Formula, System, Functional, Remark, Result
removal of one chlorine atom from an isolated MoCl₅(NH₂) molecule to leave MoCl₄(NH₂), -, CCSD(T)//ωB97X-D3(BJ), not checked against measurements; some of this molecule's thresholds have a large triples correction, BDE at 0 K 1.22 eV
the reaction Ti(N(CH3)2)2Cl2* → Ti(N(CH3)2)2Cl* + Cl* on Al-terminated Al3Ti(110) precovered with 8.6 C per nm², 1.4 nm² cell, r²SCAN+rVV10//rev-vdW-DF2, "the same calculation in rev-vdW-DF2 missed its lab check on clean surfaces' barriers; the surface itself rearranges; the layer rearranges into a lower form than its reference; it may split as it lands; the layer has a lower arrangement that the search missed; the barrier may be too high, as the path starts above the reactants' lowest state; counts from the reactant's rearranged layer; may include a further rebuilding of the surface; the barrier may be too low, as DFT didn't follow the whole path", energy barrier for the surface reaction from the adsorbed initial state 0.44 eV
gaseous Y(allyl)3⁺, "doublet, cation of: tris(allyl)yttrium", ωB97X-D3(BJ), -, length of the shortest bond between central Y and ligand C 2.407 angstrom; longest centre–ligand distance r_max(Y–C) 2.895 angstrom; smallest allyl-Y-allyl angle 113 degrees; largest allyl-Y-allyl angle 124 degrees
"a-InGaZnO₄ (low density, 5.24 g/cc)", "O atom (bonded to 3 In; 3.95 Å from the defect) at an O vacancy with one H 3.9 Å away (charge -1; as H on metal; the missing O was bonded to 2 In and 1 Ga; the metals nearest to the vacant site are In at 1.6 Å, In at 2.0 Å, In at 2.9 Å, In at 3.5 Å and Ga at 3.5 Å)", DFT-r2SCAN, "such values missed their lab check; a learned potential made the glass; metals trap two of the electrons, and in HSE06 such forms are almost never as stable as charge +1", ¹⁷O NMR quadrupolar coupling parameter C_Q 3.62 MHz; electric-field-gradient (EFG) asymmetry η 0.26
bare Rh(111), "ordered monolayer of the amine C12H27N (R-NH2 → RNH2*, R = dodecyl), 4.02 molecules per nm², 1 per cell", rev-vdW-DF2, not checked against measurements, "monolayer formation energy per molecule from the uncoated substrate and the vapor (negative values favorable) -2.07 eV; ΔE_rxn per unit area (vs uncoated surface + gas, negative if exothermic) -8.3 eV/nm²; φ (uncoated substrate) 5.47 eV"
splitting of adsorbed SiH₃CH₃ into adsorbed SiH₂CH₃ and one hydrogen adatom on Si-terminated TaSi₂(101̄2) with silicon predeposited at an areal density of 11.8 atoms/nm², A = 1.53 nm², rev-vdW-DF2, this method missed its lab check on clean surfaces' barriers; it binds differently on the clean surface, "transition-state energy relative to that on the clean surface, both referenced to the gas phase 0.94 eV"
"OSiMe3- and OH-terminated amorphous SiO₂ (2.1 and 2.1 per nm², respectively)", "surface O atom (bonded to H and Si, and to Hf of the adsorbate; 3.3 Å below the adsorbate-free surface's top heavy atom; one of 2 alike) beside intact adsorbed HfF4, 0.69 nm⁻² coverage", r²SCAN on r²SCAN+rVV10 geometries, "one small patch, and a learned potential made the glass; the surface is metastable, as it has a lower form", "O Bader charge (ground state) -1.47 e; Q_Bader of O (final state, incl. core-hole charge) -1.03 e; CLS_max − CLS_min for O 1s over like atoms (initial state) 0.25 eV"
CH₃CH₂O* → CH₃CHO* + H* on Ni(111), -, rev-vdW-DF2, -, "C-H bond length in the transition state (breaking bond) 1.54 angstrom; magnitude of the imaginary vibrational wavenumber at the saddle point, slab kept rigid 886 cm⁻¹; transition-state net Bader charge of the adsorbate -0.48 e; ZPE difference between transition state and initial state -0.19 eV"